Calculated properties

Mg2Pd4In3 [P-3m1] | HSE03 | average DOS within approximately ±0.4 eV of the Fermi level: 0.320 states/eV per atom
BaAsP2 [P-1] | GGA-PBEsol | aggregate shear-wave velocity VS: 2.296 km s⁻¹ | θD from the mean sound velocity: 260.8 K
V2CdCl6 [C2/m], Ti-for-vanadium substitution (Ti_V), 1/6 substitution | rVV10 (remark: not the ground state) | total magnetization of the cell: 17 Bohr magnetons | largest local magnetic moment (spin contribution): 2.567 Bohr magnetons
(100)-oriented MgZrTiO5 surface [C2/m], slab thickness = 10.0 Å | HSE | theoretical bandgap: 4.42 eV
(010)-oriented BaZnGa surface [Pnma], slab thickness = 9.7 Å | r²SCAN | average DOS within approximately ±0.2 eV of the Fermi level: 0.455 states/eV per atom
FePd2Ni6 [C2/m], (100) surface, 10.2 Å film | r²SCAN | magnetic moment per atom: 0.93 μ_B/atom
(110)-oriented Ba4GeBr4 surface [C2/m], slab thickness = 13.5 Å | r²SCAN | surface energy: 0.45 J/m^2
Ce2PtRh5B2 [I4/mmm] | r²SCAN (remark: doubtful: the average over energy may be far from the value at the Fermi level itself, and can even change the other way) | average DOS within approximately ±0.4 eV of the Fermi level: 1.995 states/eV per atom